| crystal | symmetry | case | functional | remark | result |
|---|---|---|---|---|---|
| tetragonal Ag2MgGeO4 | I-4 | N_O | DD-RSH-CAM | - | transition level above valence band (0/-1) 2.73 eV; transition level below conduction band (0/-1) 0.68 eV |
| Sb (0001)/SiO2 (101) (I-42d) interface | - | - | r²SCAN+rVV10 | this method failed a lab check: work of separation | work of separation 0.13 J/m² |
| HfNi4As2 | P42/mnm | - | r2SCAN | - | lowest plasmon 19.30 eV; width of hyperbolic range 0.00 eV |
| Cu2MnSnTe3S | Cm | - | r²SCAN+rVV10 | - | rms displacement at 298 K (Cu, a) 0.138 Å; rms displacement at 298 K (Cu, b) 0.135 Å; rms displacement at 298 K (Cu, c) 0.139 Å; rms displacement at 298 K (Mn, a) 0.120 Å; rms displacement at 298 K (Mn, b) 0.132 Å; rms displacement at 298 K (Mn, c) 0.126 Å |